DFT results

- Co<sub>3</sub>PaO<sub>6</sub> [#2]: r²SCAN+U shifted to the HSE06 gap calculated E<sub>onset</sub> − E<sub>g</sub> 0.30 eV, direct absorption edge (α = 10 μm⁻¹) 2.85 eV, α<sub>dir</sub>(589 nm) 0.00 per μm, maximum theoretical PV efficiency for a 0.5-micrometer-thick absorber (direct absorption only) 8.8 %
- Gd<sub>3</sub>CuGeS<sub>7</sub> [#173]: r2SCAN spin splitting between the valence band edges 0.04 eV, spin splitting between the conduction band edges 0.01 eV
- SrAu<sub>2</sub>Sn<sub>3</sub> [#12]: r2SCAN ħω_p (intraband, unscreened) 4.13 eV, minimum unscreened plasma energy over polarizations 3.12 eV, lowest plasmon energy ħω_pl 12.05 eV, plasmonic FOM (−Re ε/Im ε) at 633 nm 0.14, α<sub>s</sub> (opaque sample) 39 %, daylight transmittance of a 10 nm film 23 %
- LaY<sub>5</sub>N<sub>6</sub> [#12]: r²SCAN + spin-orbit coupling SO split-off energy 0.063 eV, spin splitting ΔE<sub>VB</sub> 0.00 meV, linear spin-splitting coefficient for holes 0.00 eV Å, spin splitting Δ<sub>CB</sub> 0.00 meV, spin-splitting strength α in the conduction band 0.00 eV Å
- Cs2BaCu2H6 [C2/m]: r²SCAN shifted to the HSE06 gap RI at 589 nm (47° from the c axis) 1.98, refractive index at 589 nm in a direction 24° from the a axis 2.03, refractive index at 589 nm for light polarized along b 2.06
- BiSbOS<sub>2</sub> [#129]: HSE06 calculated band-gap energy 0.48 eV
- La2ZnTi3O10 [I-4m2]: r2SCAN minimum Ti–O interatomic distance 1.78 Å, minimum Zn–O interatomic distance 2.04 Å, minimum La–O interatomic distance 2.50 Å
- Ba<sub>2</sub>CaCuGa<sub>2</sub>F<sub>14</sub> [#15]: r2SCAN cell volume per atom 13.4 Å3/atom
- HfMoIr<sub>6</sub> [#123]: r2SCAN electronic density of states N(E<sub>F</sub>) with SO coupling 0.33 per eV per atom
- LaAu<sub>2</sub>Zn<sub>5</sub> [#71]: r2SCAN density of electronic states at ε<sub>F</sub> 0.44 per eV per atom
- Bi2MgRuO6 [P21/c]: r²SCAN shifted to the HSE06 gap refractive index at 589 nm in a direction 27° from the a axis 2.86, refractive index at 589 nm for light polarized along b 2.92, RI at 589 nm (60° from the c axis) 3.05
- C<sub>20</sub>H<sub>28</sub>N<sub>4</sub>NiO<sub>14</sub> [#2]: r²SCAN+rVV10 spin splitting between the valence band edges 0.05 eV, spin splitting between the conduction band edges 0.03 eV
- BaLaCoTaO<sub>6</sub> [#8]: r²SCAN+U shifted to the HSE06 gap n(0) 2.12, ion-clamped dielectric constant 4.48, refractive index at 589 nm 2.17, birefringence in the long-wavelength limit 0.022, double refraction for 589 nm light 0.022, V-number 32
- Nb<sub>3</sub>IrPt<sub>2</sub> [#123]: r2SCAN interband ε<sub>2</sub> at 3 eV 19, interband ε<sub>2</sub> at 5 eV 14
- Sc3BSb [Pm-3m]: r2SCAN per-atom electron population of the occupied Sc(3d) states 1.9, normalized first moment of the occupied Sc 3d projected density of states about E<sub>F</sub> -2.17 eV, per-atom electron population of the occupied B(2p) states 2.8, normalized first moment of the occupied B 2p projected density of states about E<sub>F</sub> -2.00 eV, per-atom electron population of the occupied Sb(5s) states 1.6, normalized first moment of the occupied Sb 5s projected density of states about E<sub>F</sub> -10.25 eV
- Rb<sub>2</sub>Ag<sub>2</sub>F<sub>7</sub> [#2]: r²SCAN shifted to the HSE06 gap n (λ = 589 nm, E at 40° to b) 0.07, RI at 589 nm (40° from the c axis) 1.43, refractive index at 589 nm in a direction 46° from the a axis 1.66